DFT results

Sr3Au2Sn3Pb (space group P1), P1 order with 50% unlike pairs by HSE06 -> average DOS within approximately ±0.4 eV of the Fermi level 0.322 states/eV per atom
AlZn₂Ca₄ (space group R-3m) by LDA (VWN) -> average DOS within approximately ±0.2 eV of the Fermi level 0.753 states/eV per atom
BiLuC₃N₆ (space group R3) by HSE06 (remark: doubtful) -> directionally averaged hole effective mass (harmonic mean) 2.407 m0
TiWSSe₃ (space group C2/m) by r²SCAN+D3(BJ) -> average DOS within approximately ±0.4 eV of the Fermi level 0.500 states/eV per atom
GaNiRu₂Zr₄ (space group R-3m), ε_[0001] = +1.6%, uniaxial by PBEsol -> mean atomic volume 17 Å³/atom
C₇H₆N₄O (space group P-1) by r²SCAN+D3(BJ) (remark: doubtful) -> directionally averaged hole effective mass (harmonic mean) 4.765 m0
Ge₂SnSe₂Te₂ (space group C2/m) by PET-OMat-S (machine-learned potential) (remark: doubtful: it includes the strain energy of another functional's geometry) -> formation energy per atom -0.1 eV/atom
AgBC₄P₄ (space group P-43m) by HSE06 -> threshold energy for strong absorption (10 per micrometer) 4.174 eV, reflectance (589 nm) 11.16 %, refractive index n (λ = 589 nm) 2.003, optical extinction coefficient at a wavelength of 589 nm 0.000, refractive index n (λ = 193 nm) 1.541, optical extinction coefficient at a wavelength of 193 nm 0.943
Sr2PtCu (space group P63/mmc), +3% biaxial strain in the (0001) plane by HSE06 -> average DOS within approximately ±0.2 eV of the Fermi level 0.610 states/eV per atom, E_strain 14.38 meV/atom, mean in-plane stress σ_∥ (positive = tensile) 2.348 GPa
Ni₂Zr₃HfGe₂Si₂ (space group Cm) by r2SCAN -> mean atomic volume 16 Å³/atom
Sn₃Ti₂S₂Se₈ (space group P3m1) by rev-vdW-DF2 -> mean atomic volume 24 Å³/atom
TlCs₃F₄ (space group R3m) by HSE06 -> electron effective mass 0.63 m0